DFT results

| compound | symmetry | case | method | remark | result |
|---|---|---|---|---|---|
| Ta<sub>3</sub>NbPd<sub>4</sub> | I4/mmm | - | DFT-HSE06 | - | density of states within about 0.4 eV of the Fermi level 0.568 states/eV per atom; highest zone-centre vibration of the computed cell 227.4 cm⁻¹; energy of mixing from NbPd and TaPd in the P4/mmm structure -2.306 meV/atom |
| Li2CaBr4 | C2/m | - | r2SCAN+D3(BJ)-ATM | doubtful | electron effective mass 0.86 m_e |
| hexagonal Sb<sub>2</sub>Te | - | -1.6% [1-100] uniaxial strain | rVV10 | - | lowest optical phonon at the zone centre (negative if imaginary) 25.25 cm⁻¹ |
| Ti<sub>4</sub>C<sub>2</sub>GeAl | P-6m2 | - | DFT-r2SCAN | - | density 4.817 g/cm³; mean distance to the nearest neighbour 2.286 Å; lattice constant a 3.069 Å; lattice constant c 13.31 Å; mean distance from the Al site to its 12 nearest neighbours 2.973 Å |
| Mg<sub>2</sub>B<sub>3</sub> | C2/m | - | DFT-r2SCAN | - | density of states within about 0.4 eV of the Fermi level 0.388 states/eV per atom; highest zone-centre vibration of the computed cell 1340 cm⁻¹ |
| C<sub>4</sub>N<sub>6</sub> | Cmce | at 6 GPa | vdW-DF3-opt1 | - | lowest optical phonon at the zone centre (negative if imaginary) 55.57 cm⁻¹ |
| LaNiAl<sub>4</sub>Ge<sub>2</sub> | R-3m | - | DFT-PBEsol | - | calculated band gap 0.0 eV |
| Sc<sub>3</sub>Pb | P6<sub>3</sub>/mmc | - | DFT-r2SCAN | - | lowest optical phonon at the zone centre (negative if imaginary) 76.42 cm⁻¹ |